DFT results

Sr3NiNb2O9(01-12) (P-3m1, #164) (a half layer of O termination above SrNbO) was studied in r2SCAN+U, where its change in distance of the outermost O atoms from the slab midplane on relaxation equals 0.31 Å. Within r2SCAN, GdTa3O9(001) (P21/m, #11) (2 O termination above Gd) is found to have a change in distance of the outermost O atoms from the slab midplane on relaxation of 0.01 Å. Within r2SCAN+U, La2MoO5(101) (I4/m, #87) (O termination above LaO) is found to have a change in distance of the outermost O atoms from the slab midplane on relaxation of -0.08 Å. K2PdS8O26(010) (P-1, #2) (O termination above O and O) was studied in r2SCAN, where its change in distance of the outermost O atoms from the slab midplane on relaxation equals 0.00 Å. α-Bi2Ti4O11(100) (a half layer of BiO termination above a half layer of O, a half layer of O, a half layer of BiO and Ti) was studied in r2SCAN, where its change in distance of the outermost O atoms from the slab midplane on relaxation equals -0.04 Å and its change in distance of the outermost Bi atoms from the slab midplane on relaxation equals -0.19 Å. Sr2LaPt(101) (P4/nmm, #129) (SrLa termination above Pt) was studied in r2SCAN, where its change in distance of the outermost La atoms from the slab midplane on relaxation equals -0.24 Å and its change in distance of the outermost Sr atoms from the slab midplane on relaxation equals -0.12 Å. MgGa2GeN4(101) (I-42m, #121) (a half layer of Mg termination above N) was studied in r2SCAN, where its change in distance of the outermost Mg atoms from the slab midplane on relaxation equals -0.31 Å. NiInGaF6(11-20) (P312, #149) (F termination above F and F) was studied in r2SCAN+U, where its change in distance of the outermost F atoms from the slab midplane on relaxation equals -0.10 Å. Within r2SCAN+rVV10, the (0001) surface plane of rucklidgeite (PbBi2Te4) (R-3m, #166) (Te termination above Bi) is found to have a change in distance of the outermost Te atoms from the slab midplane on relaxation of -0.02 Å. MgCu2-type LuAl2(100) (a half layer of Lu termination above 2 Al) was studied in r2SCAN, where its change in distance of the outermost Lu atoms from the slab midplane on relaxation equals -0.12 Å. Within r2SCAN, BaPt2Si2(31-3) (C2/c, #15) (BaPt2Si termination above 2 Si) is found to have a change in distance of the outermost Ba atoms from the slab midplane on relaxation of -0.08 Å and a change in distance of the outermost Si atoms from the slab midplane on relaxation of -0.10 Å. GeS(103) (P4/nmm, #129) (S termination above Ge) was studied in r2SCAN+rVV10, where its change in distance of the outermost S atoms from the slab midplane on relaxation equals 0.14 Å. hexagonal close-packed Mg(0001) (Mg termination above Mg) was studied in r2SCAN, where its change in distance of the outermost Mg atoms from the slab midplane on relaxation equals 0.01 Å. Ba2YAg5S6(31-1) (C2/m, #12) (S termination above Ag) was studied in r2SCAN, where its change in distance of the outermost S atoms from the slab midplane on relaxation equals 0.04 Å. The (011) surface plane of Sr2Mn(PO4)(P2O7) (P21/c, #14) (SrO4 termination above O) was studied in r2SCAN+U, where its change in distance of the outermost Sr atoms from the slab midplane on relaxation equals -0.43 Å. TiPt8(110) (I4/mmm, #139) (3 Pt termination above TiPt2) was studied in r2SCAN, where its change in distance of the outermost Pt atoms from the slab midplane on relaxation equals -0.06 Å. Within r2SCAN+rVV10, InSiSe3(0001) (P-31m, #162) (3 Se termination above Si) is found to have a change in distance of the outermost Se atoms from the slab midplane on relaxation of 0.00 Å. Within r2SCAN+rVV10, rock-salt LaSb(110) (Fm-3m, #225) (LaSb termination above LaSb) is found to have a change in distance of the outermost La atoms from the slab midplane on relaxation of -0.17 Å and a change in distance of the outermost Sb atoms from the slab midplane on relaxation of 0.04 Å. Within r2SCAN, Hf5N2(331) (C2/c, #15) (a half layer of Hf5N2 termination above Hf5N2) is found to have a change in distance of the outermost N atoms from the slab midplane on relaxation of -0.15 Å. SrSnS2(010) (P21/c, #14) (SrSnS termination above S) was studied in r2SCAN+rVV10, where its change in distance of the outermost Sn atoms from the slab midplane on relaxation equals -0.03 Å, its change in distance of the outermost Sr atoms from the slab midplane on relaxation equals -0.06 Å and its change in distance of the outermost S atoms from the slab midplane on relaxation equals -0.01 Å. CsOH·2H2O(100) (Pca21, #29) (OH termination above H and OH) was studied in r2SCAN, where its change in distance of the outermost O atoms from the slab midplane on relaxation equals -0.35 Å and its change in distance of the outermost H atoms from the slab midplane on relaxation equals -0.32 Å. Within r2SCAN, Pd2Si(001) (Pnma, #62) (Pd termination above Si) is found to have a change in distance of the outermost Pd atoms from the slab midplane on relaxation of -0.14 Å. Within r2SCAN, the (10-1) surface of CaAlSiN3 (P21) (ending in N over Si) is found to have a change in distance of the outermost N atoms from the slab midplane on relaxation of -0.05 Å. Within r2SCAN+rVV10, BaLaAlTe4(011) (P21/m, #11) (Te termination above Ba, Te and Te) is found to have a change in distance of the outermost Te atoms from the slab midplane on relaxation of -0.24 Å. Y2Au5F21(010) (P2/c, #13) (2 F termination above 2 F, Au, 2 F, Au2F4 and 2 F) was studied in r2SCAN, where its change in distance of the outermost F atoms from the slab midplane on relaxation equals -0.14 Å. CaHfSiO5(110) (C2/c, #15) (O termination above CaSiO, O and O) was studied in r2SCAN, where its change in distance of the outermost O atoms from the slab midplane on relaxation equals -0.15 Å. Within r2SCAN, the (11-20) surface of Sr4HfO6 (R-3c) (ending in 2 Sr over 2 O) is found to have a change in distance of the outermost Sr atoms from the slab midplane on relaxation of -0.24 Å. The (100) surface of Zr5Te4 (I4/m) (ending in Te over Zr) was studied in r2SCAN, where its change in distance of the outermost Te atoms from the slab midplane on relaxation equals 0.02 Å. Within r2SCAN, beta-Au2Al(021) (Au2Al termination above Au) is found to have a change in distance of the outermost Al atoms from the slab midplane on relaxation of -0.25 Å. Within r2SCAN+rVV10, Sb4Te3(10-11) (R-3m, #166) (Te termination above Sb) is found to have a change in distance of the outermost Te atoms from the slab midplane on relaxation of -0.01 Å. B1 LaN(100) (LaN termination above LaN) was studied in r2SCAN, where its change in distance of the outermost La atoms from the slab midplane on relaxation equals -0.07 Å and its change in distance of the outermost N atoms from the slab midplane on relaxation equals -0.23 Å. Within r2SCAN, Cr2B3(131) (Cmcm, #63) (B termination above CrB2) is found to have a change in distance of the outermost B atoms from the slab midplane on relaxation of -0.09 Å.